Computed values

Compound; Space group; Method; Result
C₁₉H₁₆N₂OS; P1; r2SCAN+rVV10; "electrons per atom (filled shells, C 2p) 2.8; band centre from the valence band top (filled shells, C 2p) -5.03 eV; electrons per atom (filled shells, H 1s) 0.7; band centre from the valence band top (filled shells, H 1s) -6.00 eV; electrons per atom (filled shells, O 2p) 4.7; band centre from the valence band top (filled shells, O 2p) -3.98 eV"
RbAuPo₂; P4/mbm; r2SCAN+rVV10; "electrons per atom (filled shells, Rb 4p) 6.0; band centre from the valence band top (filled shells, Rb 4p) -11.35 eV; electrons per atom (filled shells, Au 5d) 9.5; band centre from the valence band top (filled shells, Au 5d) -4.34 eV; electrons per atom (filled shells, Po 6p) 4.5; band centre from the valence band top (filled shells, Po 6p) -1.95 eV"
CoIrPt6; I4/mmm; DFT (r2SCAN); "electrons per atom (filled shells, Co 3d) 7.5; band centre from the Fermi level (filled shells, Co 3d) -3.06 eV; electrons per atom (filled shells, Ir 5d) 7.9; band centre from the Fermi level (filled shells, Ir 5d) -3.40 eV; electrons per atom (filled shells, Pt 5d) 8.9; band centre from the Fermi level (filled shells, Pt 5d) -3.59 eV"
Ba5RhAu2; C2/c; DFT (r2SCAN); "electrons per atom (filled shells, Ba 5p) 6.0; band centre from the Fermi level (filled shells, Ba 5p) -14.18 eV; electrons per atom (filled shells, Rh 4d) 9.1; band centre from the Fermi level (filled shells, Rh 4d) -1.73 eV; electrons per atom (filled shells, Au 5d) 9.9; band centre from the Fermi level (filled shells, Au 5d) -4.57 eV"
Sr₃Ga₈Al₃; Immm; DFT (r2SCAN); "electrons per atom (filled shells, Ga 4s) 1.2; band centre from the Fermi level (filled shells, Ga 4s) -6.41 eV; electrons per atom (filled shells, Ga 4p) 2.3; band centre from the Fermi level (filled shells, Ga 4p) -3.16 eV; electrons per atom (filled shells, Al 3p) 2.1; band centre from the Fermi level (filled shells, Al 3p) -3.46 eV"
Ta₃W₂Mo; P4/mmm; DFT (r2SCAN); "electrons per atom (filled shells, Ta 5d) 4.0; band centre from the Fermi level (filled shells, Ta 5d) -2.09 eV; electrons per atom (filled shells, W 5d) 5.0; band centre from the Fermi level (filled shells, W 5d) -2.03 eV; electrons per atom (filled shells, Mo 4d) 5.3; band centre from the Fermi level (filled shells, Mo 4d) -1.92 eV"
MoTe₂; Cmce; r2SCAN+rVV10; "electrons per atom (filled shells, Mo 4d) 5.4; band centre from the valence band top (filled shells, Mo 4d) -2.25 eV; electrons per atom (filled shells, Te 5s) 1.8; band centre from the valence band top (filled shells, Te 5s) -11.28 eV; electrons per atom (filled shells, Te 5p) 4.1; band centre from the valence band top (filled shells, Te 5p) -3.01 eV"
CaNb2F11; Ibam; DFT (r2SCAN); "electrons per atom (filled shells, Nb 4d) 2.3; band centre from the Fermi level (filled shells, Nb 4d) -7.46 eV; electrons per atom (filled shells, F 2p) 5.5; band centre from the Fermi level (filled shells, F 2p) -6.72 eV"
Nb3AsN; Cmcm; DFT (r2SCAN); "electrons per atom (filled shells, Nb 4d) 4.0; band centre from the Fermi level (filled shells, Nb 4d) -3.07 eV; electrons per atom (filled shells, As 4s) 1.4; band centre from the Fermi level (filled shells, As 4s) -12.80 eV; electrons per atom (filled shells, As 4p) 3.5; band centre from the Fermi level (filled shells, As 4p) -4.98 eV"
CsPuTe₂; R3̄m; r2SCAN+rVV10; "electrons per atom (filled shells, Cs 5p) 6.0; band centre from the valence band top (filled shells, Cs 5p) -9.40 eV; electrons per atom (filled shells, Pu 6d) 2.0; electrons per atom (filled shells, Pu 5f) 5.3; band centre from the valence band top (filled shells, Pu 5f) -1.23 eV; electrons per atom (filled shells, Te 5s) 1.7"
Y₄GePS₂; P2/m; DFT (r2SCAN); "electrons per atom (filled shells, Y 4d) 2.0; electrons per atom (filled shells, Ge 4s) 1.3; band centre from the Fermi level (filled shells, Ge 4s) -8.39 eV; electrons per atom (filled shells, Ge 4p) 3.2; band centre from the Fermi level (filled shells, Ge 4p) -1.86 eV; electrons per atom (filled shells, P 3p) 4.0"
CaIrGaSn; Cmc2₁; DFT (r2SCAN); "electrons per atom (filled shells, Ir 5d) 8.3; band centre from the Fermi level (filled shells, Ir 5d) -2.60 eV; electrons per atom (filled shells, Ga 4s) 1.3; band centre from the Fermi level (filled shells, Ga 4s) -6.49 eV; electrons per atom (filled shells, Ga 4p) 2.4; band centre from the Fermi level (filled shells, Ga 4p) -3.14 eV"